Computed values

Within r2SCAN+rVV10, C₈H₁₁ClOPtS [#2] is found to have a theoretical lowest direct bandgap of 3.59 eV and a theoretical band gap in the presence of spin-orbit coupling of 3.42 eV.
Al₃Ir₄Mg [#123] was studied in r2SCAN (remark: metallic, and in good metals electrons carry most of the heat), where its Pugh ratio (K/G) equals 1.67, its longitudinal speed of sound equals 5.56 km/s, its transverse sound velocity equals 3.21 km/s, its mean sound velocity v_m equals 3.56 km/s, its θ_D equals 444 K and its theoretical minimum κ_L equals 1.2 W/m·K.
Within r2SCAN, HfCoRhCu [Pmmm] is found to have a total magnetic moment per atom of 0.2 Bohr magnetons per atom.
RbCdScS3 [P21/m] was studied in r2SCAN+rVV10, where its conduction-band density-of-states effective mass equals 2.3 m₀, its conduction-band effective DOS at 300 K equals 9e+19 per cm³, its energy separation to the next conduction band equals 0.24 eV, its valence-band hole effective mass equals 1.3 m₀, its hole density-of-states effective mass equals 2.1 m₀ and its valence band effective density of states N_v at 300 K equals 7.4e+19 per cm³.
Within r2SCAN, PaInTl₂F₈ [#119] is found to have an energy above hull (E_hull) of 47 meV per atom, a cohesive energy per atom of 4.67 eV per atom, a ρ of 6.53 g/cm³ and a formation enthalpy with spin-orbit coupling of -2.979 eV per atom.
Within r2SCAN+U+rVV10 shifted to the HSE06 gap, CsCaMnCl5 [C2/c] is found to have a direct optical absorption onset E_onset at 1 μm⁻¹ of 5.92 eV, a theoretical absorption edge offset above E_g of 0.21 eV, a direct optical absorption onset E_onset at 10 μm⁻¹ of 6.72 eV, an absorption coefficient at 589 nm from direct transitions of 0.00 per μm and a theoretical maximum power conversion efficiency of a 0.5 μm thick solar cell from direct absorption of 0.0 %.
Within r2SCAN, In₆Ca [#125] is found to have a mean atoms-in-molecules (AIM) basin volume for Ca of 17.0 Å³ and a mean atoms-in-molecules (AIM) basin volume for In of 29.1 Å³.
LiCuIn2Te4 [I-4] was studied in r2SCAN+rVV10, where its formation energy per atom equals -0.5 eV per atom.
Within r2SCAN, InZn₃Sr₂Ge₄ [#115] is found to have an average interband ε₂ between 800 and 2500 nm of 12.
Within r2SCAN, RhAu3Zn4 [P4/mmm] is found to have a resistivity × MFP, worst axis of 17.2 ×10⁻¹⁶ Ω m².
AcSr₂NaTe₄ [#10] was studied in r2SCAN+rVV10, where its actinium 6d occupation number per atom equals 1.9, its actinium 5f occupation number per atom equals 0.5, its barycentre of the filled part of the Ac 5f band referenced to the valence band edge E_v equals -2.08 eV, its tellurium 5s occupation number per atom equals 1.8, its barycentre of the filled part of the Te 5s band referenced to the valence band edge E_v equals -9.77 eV and its tellurium 5p occupation number per atom equals 5.1.
Within r2SCAN, LuBaHO₂ [#154] is found to have a conduction-band density-of-states effective mass of 6.5 m₀, a conduction-band effective DOS at 300 K of 4.1e+20 per cm³, an energy separation to the next conduction band of 0.08 eV, a valence-band hole effective mass of 1.4 m₀, a hole density-of-states effective mass of 2.0 m₀ and a valence band effective density of states N_v at 300 K of 7.2e+19 per cm³.
Within r2SCAN, Sc₂GeO₅ [#15] is found to have a bulk modulus of 125 GPa.
FeCo4Ga3 [P4/mmm] was studied in r2SCAN, where its shear modulus G equals 97.8 GPa, its elastic modulus (E) equals 250 GPa, its negative ratio of transverse to axial strain equals 0.28, its ρ equals 8.93 g/cm³, its bulk modulus equals 187 GPa and its A_U equals 0.66.
C₁₃H₂₈N₂O₁₃ [#1] was studied in r2SCAN+rVV10, where its C11 equals 30.3 GPa, its C12 equals 18.9 GPa, its C13 equals 12.0 GPa, its C22 equals 56.6 GPa, its C23 equals 7.6 GPa and its C33 equals 44.4 GPa.
Within HSE06, C₁₂H₁₀Cu₂N₄O₈ [#14] is found to have a size of the largest magnetic moment inside any copper atomic sphere of 0.74 μ_B.
Within r2SCAN, Ca3Cu4Ga2 [C2/m] is found to have a shortest Cu–Ga bond length of 2.49 Å and a shortest Ca–Cu bond length of 2.91 Å.
Within r2SCAN+rVV10, PuRbCl₆ [#163] is found to have a V/N of 32 Å3/atom.
AuLaOS [#4] was studied in r2SCAN, where its energy above hull (E_hull) equals 87 meV per atom, its cohesive energy per atom equals 5.41 eV per atom, its ρ equals 6.58 g/cm³ and its formation enthalpy with spin-orbit coupling equals -2.117 eV per atom.
Within r2SCAN, Nb2V3P2 [C2/m] is found to have a CIE 1976 lightness of 78, an a* coordinate in CIELAB color space of 2, a color parameter b* of 1 and a colour coordinate C* (CIELAB) of 2.
SrKAs [#62] was studied in r2SCAN+rVV10, where its incompressibility equals 26 GPa.
Rh₆MgSiSb₃ [#187] was studied in r2SCAN, where its shortest Rh–Si bond length equals 2.49 Å, its shortest Rh–Sb bond length equals 2.57 Å and its shortest Mg–Sb bond length equals 3.06 Å.
Cs₂RuCl₆ (cesium hexachlororuthenate) [#225] was studied in HSE06, where its theoretical lowest direct bandgap equals 1.74 eV.
Within r2SCAN, GaAu₅ [#11] is found to have a gold 5d occupation number per atom of 9.7, a centroid of the occupied Au 5d PDOS (E_F = 0) of -4.58 eV, a gallium 4s occupation number per atom of 1.5, a centroid of the occupied Ga 4s PDOS (E_F = 0) of -6.61 eV, a gallium 4p occupation number per atom of 2.4 and a centroid of the occupied Ga 4p PDOS (E_F = 0) of -4.39 eV.
C6H7N5O4S [P-1] was studied in r2SCAN+rVV10, where its bulk modulus equals 16.1 GPa.
AgEu₂Te₄ [#115] was studied in r2SCAN+rVV10, where its silver 4d occupation number per atom equals 9.8, its centroid of the occupied Ag 4d PDOS (E_F = 0) equals -4.67 eV, its europium 5d occupation number per atom equals 1.7, its europium 4f occupation number per atom equals 6.8, its centroid of the occupied Eu 4f PDOS (E_F = 0) equals -0.29 eV and its tellurium 5s occupation number per atom equals 1.7.
Within r2SCAN+rVV10, ordered Ag₂Se₀.₅S₀.₅ [#109] is found to have a zz component of the Se electric-field-gradient tensor in its principal axis system of 13.7 ×10²¹ V/m², an EFG asymmetry parameter η at the Se site of 0.01, a zz component of the S electric-field-gradient tensor in its principal axis system of 8.07 ×10²¹ V/m², an EFG asymmetry parameter η at the S site of 0.10, an absolute value of the nuclear quadrupole coupling constant of sulfur of 13.5 MHz and a highest ν_NQR(S) of 6.78 MHz.
Mg5Ag4Sn [P4/mmm] was studied in r2SCAN, where its zz component of the Sn electric-field-gradient tensor in its principal axis system equals -5.53 ×10²¹ V/m² and its EFG asymmetry parameter η at the Sn site equals 0.00.
Within r2SCAN+rVV10, CuN₂H₆Br [#15] is found to have an E(VB) − E(VB−1) of 1.10 eV.
Ga₆Pt₇Sc₄ [#229] was studied in r2SCAN, where its scandium 3d occupation number per atom equals 1.8, its centroid of the occupied Sc 3d PDOS (E_F = 0) equals -2.60 eV, its platinum 5d occupation number per atom equals 8.9, its centroid of the occupied Pt 5d PDOS (E_F = 0) equals -3.82 eV, its gallium 4s occupation number per atom equals 1.2 and its centroid of the occupied Ga 4s PDOS (E_F = 0) equals -7.06 eV.
Within r2SCAN+rVV10, Ta₄AgS₈ [#6] is found to have a bare plasma frequency ω_pl of 2.17 eV, a root-mean-square Fermi velocity of 3.05 ×10⁵ m/s, a ρ_0λ product of 32.6 ×10⁻¹⁶ Ω m², a lowest Drude plasma frequency of 0.44 eV, a maximum Drude plasma frequency of 3.19 eV and a ρ_0λ along the best axis of 15.3 ×10⁻¹⁶ Ω m².
Within r2SCAN, FeAcN₂ [#152] is found to have a mean atoms-in-molecules (AIM) basin volume for Fe of 10.3 Å³, a mean atoms-in-molecules (AIM) basin volume for Ac of 22.8 Å³ and a mean atoms-in-molecules (AIM) basin volume for N of 15.1 Å³.